Relaxed structures from a DFT study of these cases:
- a regular As-As bond with added H near the interface of Al2O3 on As-terminated In0.5Ga0.5As(001)
- a regular As-As bond near the interface of Al2O3 on As-terminated In0.5Ga0.5As(001)

They can include metastable forms and reference structures, such as a clean host or a free molecule. Learned potentials proposed many of the starting structures, and made any amorphous part.

A periodic cell (Al58As56Ga24H5In24O81, charge -1), relaxed in r2SCAN:
248
Lattice="11.849 0 0 0 11.7451 0 -0.5169 -0.4714 31.2563" pbc="T T T"
H 11.208 11.378 0.084
As 7.919 2.125 0.223
As 4.075 4.63 0.205
As 7.818 7.232 0.212
As 10.106 10.323 0.187
As 1.918 1.582 0.357
As 10.671 4.834 0.414
H 5.132 5.723 0.354
As 0.651 6.557 0.532
As 3.523 9.394 0.634
In 5.842 8.662 1.534
In 11.817 2.778 1.604
In 5.721 2.892 1.672
Ga 2.755 11.491 1.662
Ga 8.803 11.704 1.736
In 11.537 8.787 1.761
Ga 2.602 5.703 1.899
Ga 8.969 5.809 1.901
As 4.193 1.294 3.127
As 7.363 10.169 3.114
As 10.137 1.443 3.183
As 7.375 4.344 3.171
As 4.198 7.186 3.166
As 1.398 10.126 3.254
As 1.424 4.14 3.351
As 10.123 7.323 3.413
Ga 8.727 2.859 4.642
Ga 2.839 8.67 4.639
In 5.802 11.636 4.63
Ga 2.888 2.742 4.702
In 5.737 5.737 4.694
In 11.728 5.739 4.74
Ga 8.676 8.76 4.726
In 11.659 11.628 4.67
As 7.393 1.352 6.125
As 4.186 10.167 6.12
As 1.461 1.31 6.154
As 4.201 4.228 6.189
As 10.067 4.3 6.171
As 1.488 7.226 6.163
As 7.319 7.247 6.161
As 10.073 10.186 6.187
Ga 8.73 -0.094 7.623
In 5.801 2.776 7.645
In 11.702 2.809 7.589
Ga 2.814 5.725 7.6
Ga 8.699 5.783 7.613
In 5.744 8.711 7.64
In 11.695 8.681 7.613
Ga 2.815 11.593 7.614
As 4.178 1.313 9.11
As 10.104 1.351 9.079
As 1.436 4.285 9.077
As 7.359 4.303 9.104
As 4.157 7.19 9.077
As 10.073 7.229 9.099
As 1.449 10.14 9.102
As 7.365 10.185 9.097
In -0.156 -0.12 10.549
Ga 2.805 2.814 10.529
Ga 8.749 2.83 10.523
In 11.646 5.714 10.547
Ga 2.793 8.628 10.545
In 5.785 -0.127 10.609
In 5.725 5.742 10.578
Ga 8.718 8.72 10.566
As 1.414 1.394 12.002
As 7.393 1.416 12.029
As 1.386 7.177 12.012
As 7.327 7.233 12.015
As 4.203 10.059 12
As 10.106 10.18 12.049
As 4.144 4.25 12.065
As 10.097 4.218 12.058
Ga 2.813 -0.151 13.309
Ga 8.675 5.718 13.411
Ga 8.785 -0.011 13.485
Ga 2.69 5.677 13.487
In -0.169 8.661 13.51
In -0.148 2.796 13.606
In 5.812 2.847 13.559
In 5.771 8.645 13.6
As 4.155 1.251 14.798
As 1.445 10.256 14.825
As 4.023 7.12 14.941
As 9.987 7.148 14.881
As 7.436 10.277 14.895
As 7.333 4.425 15.063
As 10.143 1.348 15.155
As 1.404 4.253 15.151
Ga 8.803 8.788 16.324
Ga 2.865 8.862 16.279
In 5.645 -0.201 16.369
Ga 2.794 2.523 16.416
Ga 8.709 2.934 16.472
In 11.537 5.787 16.491
In -0.077 -0.232 16.621
In 5.532 5.723 16.584
As 0.77 7.976 17.51
As 6.598 7.978 17.516
H 8.432 0.332 17.743
As 2.127 0.587 17.799
As 7.326 1.37 17.77
As 4.564 3.518 17.769
As 10.659 9.466 17.943
As 4.684 9.608 17.871
As 9.981 4.513 18.244
H 1.098 7.688 18.962
Al 2.994 3.958 19.435
O 9.595 -0.253 19.749
O 1.39 4.668 19.739
O 6.868 5.897 19.822
Al -0.18 3.743 19.857
Al 6.909 7.846 19.911
O -0.013 1.955 19.971
Al 8.623 5.71 19.974
Al 1.566 1.055 20.093
Al 7.459 1.746 20.199
O 6.932 9.615 20.201
O 4.508 0.363 20.314
O 8.764 7.484 20.405
Al 10.395 1.039 20.507
O 9.131 2.329 20.52
Al 8.321 10.669 20.535
O 3.803 5.174 20.553
Al 5.611 10.824 20.618
O 2.73 2.507 20.65
O 6.093 2.803 20.7
Al 4.49 1.978 20.751
Al 5.462 5.749 20.872
O 7.113 0.169 20.951
Al 2.108 5.855 21.028
O 5.438 7.516 21.079
O 1.14 -0.124 21.295
O 2.614 7.531 21.402
O 11.127 3.878 21.576
O 8.726 4.959 21.602
O 0.363 6.404 21.582
Al 9.838 8.243 21.666
O -0.32 8.9 21.86
O 9.117 9.866 21.894
Al 9.326 3.324 22.012
Al 4.128 8.318 22.006
O 4.716 10.035 22.007
O 10.497 0.721 22.282
O 6.228 5.132 22.398
Al 1.065 7.851 22.403
Al 0.639 10.406 22.392
O 4.403 2.666 22.484
Al 6.171 3.331 22.456
O 1.964 4.774 22.482
O 7.785 2.543 22.634
Al 0.162 5.003 22.616
Al 2.699 3.211 22.722
Al 7.915 5.903 22.923
O 9.286 7.161 22.994
O 1.908 9.388 23.059
Al 11.402 1.833 23.336
O 1.224 2.43 23.282
Al 9.722 10.825 23.253
Al 4.776 10.971 23.576
O 5.873 0.744 23.73
O 10.088 2.987 23.662
O 4.093 7.709 23.705
O 11.405 10.731 23.85
O 8.452 0.013 24.017
Al 7.455 1.474 24.012
O 3.517 0.505 24.093
O 1.232 7.253 24.086
O 7.085 7.069 24.21
O 6.11 3.143 24.299
O 11.41 5.167 24.295
Al 4.615 1.938 24.418
O 8.303 4.849 24.38
O 6.115 10.008 24.37
O 9.042 9.439 24.537
O 3.211 3.315 24.586
Al 8.802 7.715 24.631
Al 2.567 8.538 24.578
Al 5.388 7.176 24.767
O 3.739 9.959 24.846
Al 9.945 4.272 24.895
O -0.03 1.408 25.011
Al 7.692 10.442 24.981
Al 6.676 4.608 25.11
Al 1.513 2.418 25.181
O 5.121 5.47 25.246
Al 0.825 6.008 25.324
Al -0.137 -0.273 25.429
Al 3.003 -0.295 25.663
O 7.87 1.645 25.809
Al 3.607 4.618 25.795
O 2.503 5.92 25.929
O 9.548 6.969 25.974
Al 5.294 9.836 25.993
O 1.338 10.771 26.013
O 2.452 1.326 26.226
O 4.914 1.981 26.237
O 0.966 3.762 26.17
O 5.292 8.075 26.291
O 2.205 8.443 26.333
O 9.847 3.428 26.439
O 10.317 0.036 26.5
Al 9.488 1.643 26.631
O 7.076 10.217 26.609
Al 6.526 2.313 26.761
O 6.81 4.071 26.75
O 4.409 11.131 26.85
O 0.294 6.683 26.878
Al 10.599 7.518 27.246
O 11.133 9.232 27.278
O 3.482 3.858 27.429
Al 1.121 9.55 27.384
Al 3.467 2.042 27.514
Al 2.125 6.969 27.481
Al 1.08 3.683 27.929
Al 5.188 7.596 28.025
Al 10.569 10.787 28.021
Al 9.674 3.699 28.302
Al 6.739 4.834 28.346
O 3.815 6.513 28.256
Al 7.635 10 28.297
O 9.338 1.939 28.387
O 6.846 1.999 28.418
O 6.577 6.566 28.356
O 8.356 8.455 28.429
O 1.794 2.128 28.507
O 0.38 11.116 28.491
O 8.969 11.146 28.647
Al 4.712 11.227 28.624
O 11.337 4.098 28.66
O 8.451 4.901 28.745
O 1.66 5.292 28.688
O 1.751 8.419 28.679
O 4.682 9.143 28.739
O 10.334 6.736 28.838
O 4.405 1.341 28.887
Al 3.596 4.873 28.98
O 6.485 11.163 29.025
Al 8.432 6.841 29.108
O 2.925 11.007 29.094
Al 7.935 0.8 29.223
O 5.386 4.09 29.19
Al 1.539 0.471 29.323
Al -0.11 5.701 29.404
Al 3.054 9.261 29.573
Al 5.632 2.354 29.712
H 6.414 5.612 31.031

A periodic cell (Al58As56Ga24H5In24O81, charge +2, net moment 1 μB), relaxed in r2SCAN:
248
Lattice="11.849 0 0 0 11.7451 0 -0.5169 -0.4714 31.2563" pbc="T T T"
As 8.043 2.247 0.163
As 4.197 4.721 0.183
H 5.344 5.72 0.31
As 7.805 7.174 0.257
As 1.065 0.854 0.39
As 10.734 4.875 0.386
As 0.745 6.552 0.474
As 3.537 9.343 0.618
As 11.012 10.989 0.563
In 5.885 8.666 1.511
Ga 8.806 0.281 1.672
In 5.797 2.955 1.662
In 11.781 2.914 1.765
In -0.016 8.709 1.828
Ga 2.8 11.368 1.769
Ga 2.734 5.788 1.885
Ga 8.977 5.78 1.867
As 7.51 10.241 2.941
As 4.192 1.328 3.004
As 7.438 4.342 3.201
As 4.294 7.226 3.199
As 10.187 1.493 3.286
As 1.556 4.216 3.324
As 10.148 7.369 3.322
As 1.499 10.104 3.42
In 5.858 11.643 4.51
Ga 2.942 2.754 4.702
Ga 8.745 2.881 4.734
In 5.805 5.749 4.729
In 11.762 5.78 4.703
Ga 8.745 8.818 4.68
Ga 2.961 8.65 4.754
In 11.717 11.644 4.76
As 7.385 1.342 6.102
As 7.392 7.302 6.119
As 4.304 10.21 6.108
As 1.529 1.352 6.159
As 4.254 4.228 6.176
As 10.131 4.343 6.161
As 1.526 7.218 6.168
As 10.108 10.188 6.193
Ga 8.742 -0.089 7.622
In -0.1 2.842 7.611
Ga 2.851 5.714 7.61
Ga 8.757 5.826 7.608
In -0.106 8.683 7.636
Ga 2.893 11.617 7.616
In 5.835 2.779 7.669
In 5.821 8.73 7.656
As 10.131 1.363 9.046
As 4.202 7.203 9.043
As 4.223 1.323 9.121
As 1.481 4.299 9.088
As 7.407 4.33 9.071
As 10.116 7.244 9.103
As 1.505 10.165 9.072
As 7.413 10.202 9.11
In -0.123 -0.11 10.531
Ga 2.841 2.82 10.544
Ga 8.783 2.845 10.51
Ga 2.836 8.637 10.531
In 5.824 -0.121 10.632
In -0.167 5.725 10.566
In 5.76 5.752 10.567
Ga 8.763 8.733 10.583
As 1.438 1.399 11.987
As 7.43 1.435 12.017
As 10.125 4.223 12.047
As 1.426 7.198 11.997
As 7.36 7.242 11.999
As 4.234 10.058 11.991
As 10.149 10.193 12.039
As 4.182 4.261 12.051
Ga 2.834 -0.151 13.297
Ga 8.699 5.723 13.403
Ga 8.816 -0.002 13.478
Ga 2.72 5.686 13.476
In -0.136 8.668 13.512
In -0.125 2.794 13.602
In 5.839 2.854 13.558
In 5.797 8.638 13.6
As 4.172 1.256 14.778
As 1.475 10.263 14.819
As 4.048 7.118 14.935
As 10.013 7.153 14.865
As 7.461 10.278 14.875
As 10.166 1.349 15.144
As 1.427 4.26 15.129
As 7.352 4.434 15.052
In 5.655 -0.207 16.343
Ga 8.825 8.792 16.313
Ga 2.883 8.858 16.274
Ga 2.806 2.526 16.398
Ga 8.726 2.938 16.454
In 11.557 5.785 16.478
In -0.06 -0.234 16.613
In 5.548 5.719 16.585
As 0.794 7.969 17.496
As 6.616 7.977 17.504
H 8.438 0.328 17.718
As 7.331 1.366 17.729
As 2.146 0.593 17.787
As 4.567 3.506 17.77
As 10.682 9.461 17.933
As 4.701 9.611 17.861
As 9.982 4.505 18.217
H 1.129 7.686 18.947
Al 2.976 3.945 19.419
O 9.565 -0.296 19.729
O 1.371 4.643 19.735
Al -0.197 3.712 19.834
O 6.846 5.876 19.817
Al 8.608 5.692 19.937
Al 6.886 7.822 19.903
O -0.037 1.921 19.952
Al 1.547 1.028 20.078
Al 7.43 1.721 20.15
O 6.895 9.585 20.21
O 4.456 0.337 20.336
O 8.74 7.459 20.404
Al 10.365 1.004 20.47
O 9.103 2.294 20.493
Al 8.282 10.642 20.514
O 3.78 5.147 20.56
Al 5.572 10.8 20.6
Al 4.471 1.961 20.734
O 2.702 2.498 20.68
O 6.073 2.78 20.689
O 7.078 0.152 20.919
Al 5.44 5.723 20.863
Al 2.085 5.829 21.023
O 5.414 7.488 21.083
O 1.113 -0.14 21.289
O 2.585 7.506 21.408
O 11.113 3.83 21.565
O 8.724 4.932 21.567
O 0.334 6.378 21.575
Al 9.803 8.227 21.658
O -0.354 8.873 21.854
O 9.076 9.846 21.887
Al 9.304 3.289 21.974
Al 4.103 8.298 21.994
O 4.699 10.015 22.024
O 10.456 0.686 22.258
Al 6.155 3.303 22.439
O 6.22 5.107 22.398
Al 1.031 7.823 22.394
Al 0.606 10.378 22.363
O 4.388 2.646 22.489
O 1.93 4.74 22.482
O 7.767 2.525 22.627
Al 2.661 3.162 22.645
Al 0.133 4.974 22.593
Al 7.911 5.873 22.872
O 9.238 7.15 23
O 1.867 9.368 23.058
Al 9.69 10.83 23.211
Al 11.386 1.799 23.293
O 1.213 2.373 23.275
O 10.066 2.939 23.632
Al 4.75 10.97 23.574
O 5.844 0.74 23.725
O 4.053 7.709 23.706
O 11.369 10.713 23.825
O 8.429 -0.016 24.035
Al 7.437 1.446 23.984
O 3.492 0.503 24.12
O 1.202 7.225 24.089
O 7.03 6.988 24.247
O 6.095 3.142 24.302
O 8.312 4.838 24.335
O 11.384 5.144 24.285
Al 4.591 1.947 24.391
O 6.081 10.034 24.428
O 9.004 9.402 24.544
O 3.172 3.281 24.588
Al 8.732 7.685 24.632
Al 2.527 8.524 24.554
Al 9.926 4.229 24.831
Al 5.325 7.147 24.765
O 3.697 9.95 24.867
O -0.082 1.409 25.01
Al 6.655 4.665 25.023
Al 7.68 10.41 25.006
Al 1.496 2.4 25.16
O 5.06 5.447 25.245
Al 0.815 5.961 25.308
Al -0.165 -0.284 25.379
Al 2.965 -0.297 25.664
O 7.861 1.637 25.788
Al 3.565 4.581 25.779
O 2.482 5.901 25.947
Al 5.221 9.813 25.998
O 1.295 10.753 25.996
O 9.399 7.028 26.071
O 4.889 2.004 26.243
O 0.956 3.742 26.171
O 2.398 1.311 26.276
O 5.241 8.054 26.292
O 2.154 8.419 26.315
O 9.84 3.429 26.398
O 10.272 0.001 26.454
Al 9.505 1.643 26.534
Al 6.523 2.373 26.688
O 6.831 4.127 26.676
O 7.081 10.078 26.663
O 0.263 6.633 26.884
O 4.377 11.134 26.875
Al 10.603 7.477 27.209
O 11.074 9.2 27.308
Al 1.081 9.519 27.344
Al 3.467 2.036 27.503
O 3.405 3.842 27.451
Al 2.132 6.959 27.463
Al 1.106 3.681 27.926
Al 5.196 7.608 28.022
Al 10.544 10.805 27.958
Al 9.689 3.687 28.228
O 9.378 1.915 28.318
Al 6.75 4.875 28.254
O 3.839 6.522 28.254
O 6.687 6.647 28.311
Al 7.523 10.111 28.346
O 6.863 2.069 28.366
O 0.355 11.104 28.436
O 1.757 2.111 28.615
O 11.334 4.124 28.62
Al 4.679 11.29 28.637
O 8.445 4.849 28.747
O 1.664 5.311 28.689
O 1.754 8.435 28.662
O 4.704 9.162 28.747
O 8.952 11.126 28.675
O 10.265 6.779 28.842
O 4.401 1.389 28.902
Al 3.601 4.893 28.965
O 8.271 8.602 29.017
O 5.402 4.153 29.116
O 6.442 11.274 29.052
Al 7.999 0.91 29.165
Al 8.414 6.69 29.228
O 2.916 11.048 29.172
Al 1.478 0.438 29.285
Al -0.11 5.724 29.348
Al 5.648 2.423 29.65
Al 3.056 9.269 29.563
H 8.843 8.933 29.73
H 10.401 10.052 30.371

A periodic cell (Al58As56Ga24H5In24O81, charge +2, net moment 1 μB), relaxed in r2SCAN:
248
Lattice="11.849 0 0 0 11.7451 0 -0.5169 -0.4714 31.2563" pbc="T T T"
As 8.049 2.17 0.134
As 7.634 6.921 0.07
As 4.195 4.681 0.196
H 5.358 5.671 0.256
As 1.066 0.847 0.402
As 10.866 5.053 0.44
As 0.922 6.681 0.56
As 11.007 11.006 0.605
As 3.66 9.423 0.67
In 6.084 8.687 1.374
In 5.856 2.966 1.63
Ga 8.845 0.299 1.702
In -0.026 2.957 1.722
Ga 8.959 5.92 1.812
Ga 2.828 11.419 1.809
Ga 2.815 5.792 1.941
In 0.004 8.775 1.884
As 4.234 1.376 3.015
As 7.539 10.276 2.962
As 4.371 7.314 3.136
As 7.492 4.381 3.164
As 10.217 1.573 3.282
As 1.578 4.232 3.338
As 10.163 7.406 3.33
As 1.536 10.156 3.458
In 5.883 11.673 4.506
Ga 2.972 2.782 4.707
Ga 8.766 2.939 4.734
In -0.069 5.816 4.688
In 5.858 5.794 4.68
Ga 3.013 8.67 4.743
Ga 8.777 8.871 4.685
In 11.736 -0.029 4.757
As 7.412 1.382 6.094
As 4.292 4.289 6.148
As 7.425 7.331 6.113
As 4.335 10.241 6.111
As 1.563 1.389 6.173
As 10.156 4.385 6.169
As 1.559 7.244 6.153
As 10.138 10.246 6.195
Ga 2.921 -0.1 7.623
Ga 8.768 -0.043 7.628
In -0.073 2.879 7.613
Ga 2.884 5.75 7.605
Ga 8.782 5.861 7.62
In -0.073 8.722 7.614
In 5.866 2.827 7.651
In 5.855 8.756 7.651
As 4.228 7.239 9.04
As 4.248 1.374 9.109
As 10.154 1.408 9.051
As 1.508 4.337 9.085
As 7.426 4.365 9.074
As 10.145 7.291 9.096
As 1.526 10.194 9.072
As 7.437 10.237 9.106
In -0.102 -0.079 10.535
Ga 8.803 2.881 10.525
Ga 2.858 8.67 10.535
In 5.847 -0.081 10.625
Ga 2.862 2.855 10.554
In -0.146 5.762 10.563
In 5.779 5.787 10.576
Ga 8.786 8.769 10.589
As 1.452 1.434 11.988
As 7.446 1.468 12.018
As 10.144 4.267 12.047
As 1.444 7.233 11.994
As 7.38 7.276 12
As 4.254 10.099 11.982
As 10.166 10.23 12.042
As 4.197 4.3 12.055
Ga 2.852 -0.12 13.302
Ga 8.713 5.757 13.42
Ga 8.83 0.032 13.495
Ga 2.729 5.72 13.49
In -0.122 8.697 13.523
In -0.114 2.829 13.609
In 5.855 2.886 13.567
In 5.816 8.678 13.601
As 4.186 1.288 14.776
As 1.49 10.293 14.816
As 4.062 7.161 14.926
As 10.026 7.187 14.875
As 7.473 10.31 14.881
As 1.433 4.297 15.133
As 7.363 4.465 15.057
As 10.175 1.386 15.151
Ga 8.836 8.826 16.328
Ga 2.893 8.889 16.279
In 5.668 -0.17 16.356
Ga 2.821 2.563 16.396
Ga 8.731 2.972 16.475
In 11.56 5.813 16.5
In -0.047 -0.202 16.617
In 5.545 5.75 16.587
As 0.804 8.002 17.498
As 6.625 8 17.503
H 8.439 0.363 17.736
As 7.332 1.401 17.746
As 2.156 0.629 17.781
As 4.575 3.547 17.758
As 10.696 9.497 17.941
As 4.715 9.637 17.858
As 9.979 4.524 18.225
H 1.148 7.729 18.948
Al 2.976 3.933 19.425
O 9.559 -0.295 19.734
O 1.366 4.633 19.729
Al -0.204 3.709 19.836
O 6.837 5.877 19.808
O -0.049 1.92 19.945
Al 6.879 7.823 19.905
Al 8.594 5.691 19.96
Al 1.54 1.037 20.078
Al 7.411 1.735 20.178
O 6.89 9.587 20.205
O 4.448 0.34 20.338
O 8.73 7.459 20.406
Al 10.354 1.006 20.481
O 9.09 2.297 20.505
Al 8.274 10.644 20.522
O 3.772 5.142 20.559
Al 5.564 10.798 20.594
O 2.7 2.492 20.673
O 6.047 2.783 20.713
Al 4.455 1.949 20.789
O 7.067 0.153 20.918
Al 5.43 5.723 20.859
Al 2.076 5.82 21.018
O 5.4 7.491 21.062
O 1.096 -0.144 21.27
O 2.571 7.504 21.375
O 11.095 3.831 21.558
O 8.699 4.932 21.588
O 0.324 6.371 21.563
Al 9.786 8.217 21.671
O 11.48 8.869 21.835
O 9.06 9.838 21.891
Al 9.289 3.292 21.989
Al 4.085 8.298 21.974
O 4.682 10.013 22.005
O 10.444 0.685 22.265
Al 0.59 10.376 22.349
O 6.198 5.12 22.398
Al 1.022 7.827 22.364
O 4.365 2.66 22.512
Al 6.138 3.318 22.47
O 1.917 4.742 22.483
O 7.749 2.526 22.638
Al 0.118 4.969 22.585
Al 2.645 3.173 22.698
Al 7.881 5.868 22.907
O 9.226 7.136 23.008
O 1.864 9.369 23.025
Al 9.676 10.812 23.22
Al 11.363 1.796 23.309
O 1.188 2.375 23.287
O 10.054 2.949 23.642
Al 4.729 10.979 23.551
O 5.822 0.754 23.694
O 4.036 7.688 23.675
O 11.357 10.689 23.815
O 8.413 -0.033 24.034
Al 7.42 1.43 23.987
O 3.474 0.507 24.115
O 1.192 7.243 24.059
O 6.077 3.149 24.328
O 11.379 5.133 24.277
O 7.024 7.004 24.265
Al 4.579 1.942 24.408
O 8.284 4.83 24.369
O 6.073 10.058 24.396
Al 2.522 8.527 24.536
O 3.148 3.268 24.605
O 9.004 9.383 24.556
Al 5.303 7.123 24.742
Al 8.751 7.661 24.658
O 3.68 9.955 24.828
Al 9.914 4.234 24.858
O -0.102 1.369 25.006
Al 7.67 10.386 25.011
Al 6.655 4.632 25.118
Al 1.47 2.362 25.18
O 5.058 5.433 25.283
Al 0.792 5.993 25.263
Al -0.193 -0.319 25.379
Al 2.946 -0.318 25.654
O 7.827 1.61 25.787
Al 3.55 4.558 25.802
O 2.438 5.855 25.924
O 9.467 6.937 26.043
Al 5.22 9.827 25.96
O 1.275 10.725 25.987
O 4.877 1.973 26.249
O 0.903 3.657 26.21
O 5.107 8.079 26.223
O 2.384 1.275 26.282
O 2.147 8.399 26.308
O 9.805 3.391 26.405
O 10.242 -0.039 26.455
Al 9.466 1.6 26.545
O 7.05 10.03 26.646
Al 6.505 2.334 26.727
O 6.847 4.084 26.768
O 0.262 6.611 26.845
O 4.35 11.1 26.871
Al 10.601 7.421 27.252
O 11.061 9.151 27.278
Al 1.054 9.495 27.333
Al 2.029 6.929 27.437
Al 3.454 1.986 27.515
O 3.404 3.795 27.452
Al 4.917 7.615 27.913
Al 10.512 10.732 27.945
Al 1.018 3.58 27.95
O 6.373 6.619 28.055
Al 9.62 3.645 28.223
H 7.178 7.325 28.176
O 9.299 1.852 28.317
Al 6.752 4.912 28.348
O 3.661 6.473 28.253
Al 7.563 9.847 28.343
O 6.81 1.928 28.38
O 0.315 11.06 28.436
O 1.737 2.048 28.626
O 8.143 8.189 28.631
Al 4.662 11.186 28.641
O 11.266 4.012 28.672
O 8.485 4.954 28.745
O 1.681 8.404 28.663
O 4.569 9.124 28.739
O 8.932 10.96 28.682
O 1.598 5.152 28.763
O 4.379 1.308 28.916
O 10.491 6.751 28.943
Al 3.526 4.825 28.971
O 6.451 11.079 29.035
Al 7.906 0.712 29.143
O 5.388 4.096 29.119
O 2.865 11.005 29.177
Al 1.443 0.389 29.283
Al -0.086 5.545 29.518
Al 5.618 2.368 29.646
Al 8.794 6.719 29.559
Al 2.954 9.24 29.59
H 10.326 10.087 30.429
